Relaxed structures from a DFT study of tricarbonyl(2,3-dimethylbutadiene)ruthenium adsorbed on amorphous SiO2 with 2.1 OSiMe3 and 2.1 OH per nm²

They can include metastable forms and reference structures, such as a clean host or a free molecule. Learned potentials proposed many of the starting structures, and made any amorphous part.

A slab (C18H46O63RuSi32), relaxed in r2SCAN+rVV10 with the first 34 atoms held:
160
Lattice="12.0481 0 0 -0.1842 12.0409 0 0 0 35" pbc="T T F"
H 6.495 8.504 5
H 1.397 2.37 5.221
H 5.891 4.253 5.189
H 11.44 11.547 5.236
O 0.269 11.591 5.618
O 0.771 2.226 5.933
O 8.161 3.645 6.092
H 10.633 4.226 6.212
Si 6.606 3.958 6.436
Si 6.571 8.685 6.449
Si 0.771 0.764 6.654
O 7.192 10.182 6.744
H 2.94 4.14 6.884
Si 9.444 3.98 7.027
O 5.941 2.668 7.147
O 7.549 7.546 7.092
O 5.076 8.57 7.086
O 2.237 0.405 7.21
O 6.488 5.182 7.481
O 9.145 0.083 7.704
O 11.695 0.874 7.784
O 9.067 5.368 7.81
O 3.884 10.753 7.875
O 9.703 2.679 7.951
Si 7.654 6.183 7.968
Si 7.948 10.878 8
Si 3.326 0.06 8.346
Si 10.2 1.178 8.301
Si 4.285 9.267 8.312
O 8.806 9.659 8.647
O 2.967 8.441 8.835
O 6.863 11.426 9.101
O 5.329 9.28 9.562
O 2.308 11.819 9.685
Si 3.015 4.293 8.331
O 3.014 5.89 8.45
O 4.473 1.163 8.661
Si 5.367 2.515 8.669
O 4.386 3.747 8.989
O 1.809 3.59 9.159
O 7.321 6.429 9.531
Si 2.85 7.016 9.566
O 6.533 2.618 9.811
O 10.331 1.087 9.908
Si 9.204 9.474 10.211
O 1.406 6.777 10.267
O 10.686 10.01 10.487
O 11.737 3.247 10.558
O 4.14 7.017 10.565
Si 1.304 3.306 10.677
O 9.006 7.964 10.718
Si 7.099 11.478 10.7
O 9.044 3.16 10.792
Si 10.456 2.344 10.937
Si 4.963 8.39 10.904
Si 7.603 2.438 11.021
Si 7.663 7.08 10.963
Si 2.011 0.283 11.142
O 7.918 0.854 11.095
O 8.185 10.364 11.1
O 1.974 1.917 11.225
O 0.323 11.816 11.376
O 6.41 7.993 11.491
O 1.692 4.573 11.645
Si 1.161 6.118 11.736
O 5.838 11.249 11.683
O 3.954 9.233 11.841
Si 11.404 10.609 11.805
O 7.955 6.026 12.139
O 11.696 6.149 12.323
O 2.759 11.608 12.269
O 10.727 1.825 12.435
O 0.223 9.366 12.366
O 7.12 2.797 12.531
O 1.944 7.184 12.699
O 10.307 11.25 12.842
Si 3.362 10.255 12.946
Si 1.146 8.462 13.349
Si 5.947 11.226 13.327
H 8.009 10.351 13.375
Si 10.293 0.707 13.516
Si 8.252 6.373 13.718
O 6.212 0.698 13.837
O 9.718 7.082 13.797
O 7.155 10.248 13.815
O 8.753 1.059 13.893
Si 7.336 1.848 13.854
Si 11.23 6.543 13.856
O 2.279 9.484 13.882
O 4.577 10.642 13.927
H 7.083 8.298 14.016
O 7.139 7.38 14.322
O 0.121 7.787 14.399
O 8.374 5.053 14.605
H 7.726 4.34 14.7
O 11.2 0.773 14.832
O 11.449 5.283 14.81
O 7.075 2.77 15.147
H 4.851 4.894 15.107
H 4.01 1.899 15.203
H 10.752 9.621 15.23
H 1.414 11.044 15.605
H 9.249 10.429 15.694
H 0.743 2.772 15.788
H 5.493 8.52 15.878
H 1.938 4.055 15.996
C 10.291 10.267 15.979
C 5.291 4.754 16.098
C 4.514 1.805 16.168
H 6.078 5.503 16.217
Si 11.203 11.877 16.206
H 4.833 0.767 16.274
Si 5.913 3.018 16.341
C 1.018 3.63 16.407
Si 11.703 4.896 16.403
H 3.87 9.179 16.375
C 0.977 11.595 16.44
H 1.702 0.499 16.538
H 9.729 3.408 16.537
O 7.303 11.879 16.489
H 7.27 8.019 16.607
C 4.82 8.762 16.691
H 4.512 4.976 16.834
H 3.777 2.011 16.949
H 1.06 6.885 16.885
H 10.281 9.715 16.924
C 10.115 4.25 17.115
H 9.356 5.036 17.091
C 6.809 11.089 17.162
C 0.163 6.439 17.319
H 11.421 7.194 17.279
H 1.237 3.267 17.415
H 1.16 11.017 17.35
H 9.647 1.063 17.469
C 10.682 0.768 17.651
C 7.232 8.064 17.688
H 11.258 1.671 17.865
C 4.808 7.948 17.874
C 6.748 2.855 17.993
H 7.177 1.862 18.138
H 7.551 3.586 18.103
H 10.245 3.924 18.15
H 3.207 6.577 18.198
H 8.19 7.916 18.176
H 2.729 8.266 18.26
Ru 5.975 9.79 18.273
H 0.364 6.221 18.371
C 6.082 7.574 18.397
H 10.7 0.141 18.547
C 3.52 7.569 18.539
H 6.023 3.022 18.794
C 4.482 10.838 18.837
O 3.567 11.458 19.147
H 6.196 5.689 19.374
C 6.236 6.75 19.64
H 3.59 7.541 19.625
C 6.956 10.098 19.883
H 7.207 6.931 20.101
H 5.46 6.938 20.38
O 7.571 10.247 20.84

A slab (C18H46O63RuSi32), relaxed in r2SCAN+rVV10 with the first 34 atoms held:
160
Lattice="12.0481 0 0 -0.1842 12.0409 0 0 0 35" pbc="T T F"
H 6.495 8.504 5
H 1.397 2.37 5.221
H 5.891 4.253 5.189
H 11.44 11.547 5.236
O 0.269 11.591 5.618
O 0.771 2.226 5.933
O 8.161 3.645 6.092
H 10.633 4.226 6.212
Si 6.606 3.958 6.436
Si 6.571 8.685 6.449
Si 0.771 0.764 6.654
O 7.192 10.182 6.744
H 2.94 4.14 6.884
Si 9.444 3.98 7.027
O 5.941 2.668 7.147
O 7.549 7.546 7.092
O 5.076 8.57 7.086
O 2.237 0.405 7.21
O 6.488 5.182 7.481
O 9.145 0.083 7.704
O 11.695 0.874 7.784
O 9.067 5.368 7.81
O 3.884 10.753 7.875
O 9.703 2.679 7.951
Si 7.654 6.183 7.968
Si 7.948 10.878 8
Si 3.326 0.06 8.346
Si 10.2 1.178 8.301
Si 4.285 9.267 8.312
O 8.806 9.659 8.647
O 2.967 8.441 8.835
O 6.863 11.426 9.101
O 5.329 9.28 9.562
O 2.308 11.819 9.685
Si 3.016 4.294 8.33
O 3.017 5.891 8.449
O 4.473 1.163 8.661
Si 5.367 2.514 8.669
O 4.386 3.746 8.989
O 1.809 3.593 9.16
O 7.321 6.429 9.531
Si 2.851 7.015 9.566
O 6.533 2.619 9.809
O 10.331 1.087 9.908
Si 9.203 9.473 10.212
O 1.406 6.776 10.264
O 10.685 10.009 10.488
O 11.737 3.247 10.556
O 4.14 7.018 10.566
Si 1.304 3.307 10.677
O 9.005 7.964 10.718
Si 7.1 11.479 10.7
O 9.044 3.161 10.792
Si 10.456 2.345 10.937
Si 4.963 8.391 10.905
Si 7.603 2.438 11.019
Si 7.662 7.08 10.964
Si 2.009 0.284 11.142
O 7.919 0.855 11.094
O 8.184 10.364 11.1
O 1.975 1.918 11.224
O 0.32 11.819 11.373
O 6.409 7.993 11.491
O 1.689 4.574 11.646
Si 1.159 6.12 11.734
O 5.838 11.252 11.683
O 3.954 9.236 11.841
Si 11.404 10.611 11.804
O 7.952 6.027 12.142
O 11.693 6.156 12.316
O 2.755 11.608 12.27
O 10.728 1.826 12.435
O 0.228 9.37 12.364
O 7.119 2.8 12.528
O 1.943 7.184 12.697
O 10.308 11.252 12.842
Si 3.361 10.256 12.947
Si 1.148 8.463 13.348
Si 5.947 11.23 13.328
H 8.01 10.356 13.38
Si 10.292 0.709 13.515
Si 8.252 6.377 13.72
O 6.212 0.702 13.838
O 9.717 7.088 13.793
O 7.154 10.251 13.817
O 8.752 1.062 13.89
Si 7.335 1.852 13.853
Si 11.228 6.546 13.851
O 2.282 9.482 13.884
O 4.576 10.646 13.927
H 7.08 8.3 14.02
O 7.14 7.383 14.328
O 0.12 7.788 14.396
O 8.378 5.058 14.608
H 7.733 4.343 14.701
O 11.197 0.774 14.833
O 11.447 5.283 14.799
O 7.076 2.777 15.144
H 4.852 4.897 15.052
H 4.007 1.901 15.192
H 10.758 9.625 15.223
H 1.424 11.047 15.585
H 0.729 2.744 15.719
H 9.258 10.427 15.705
H 1.941 4.012 15.918
H 5.499 8.554 15.893
C 10.303 10.266 15.98
C 5.272 4.77 16.054
C 4.513 1.817 16.157
H 6.05 5.526 16.183
Si 11.215 11.876 16.204
H 4.839 0.781 16.27
Si 5.903 3.039 16.324
C 1.025 3.591 16.342
Si 11.725 4.873 16.381
H 3.875 9.216 16.377
C 0.991 11.6 16.422
H 1.712 0.505 16.513
H 9.738 3.405 16.538
O 7.327 11.918 16.483
H 7.273 8.058 16.633
C 4.824 8.804 16.701
H 4.476 4.99 16.772
H 3.773 2.021 16.937
H 1.127 6.828 16.858
H 10.303 9.709 16.922
C 10.14 4.242 17.112
H 9.389 5.037 17.097
C 6.821 11.136 17.155
H 1.261 3.214 17.341
C 0.229 6.397 17.304
H 11.502 7.168 17.288
H 1.183 11.025 17.332
H 9.67 1.058 17.488
C 10.707 0.763 17.659
C 7.233 8.116 17.714
H 11.284 1.664 17.869
C 4.808 8.005 17.894
C 6.727 2.904 17.983
H 7.152 1.913 18.149
H 7.531 3.636 18.085
H 10.277 3.915 18.146
H 8.19 7.974 18.207
H 0.445 6.162 18.35
H 3.222 6.627 18.251
H 2.722 8.312 18.256
Ru 5.976 9.851 18.273
C 6.08 7.637 18.425
H 10.734 0.132 18.551
C 3.519 7.634 18.562
H 5.998 3.089 18.777
C 4.482 10.909 18.817
O 3.568 11.534 19.116
H 6.181 5.764 19.43
H 3.581 7.64 19.649
C 6.228 6.829 19.68
C 6.95 10.18 19.884
H 7.2 7.012 20.138
H 5.453 7.033 20.416
O 7.558 10.345 20.842
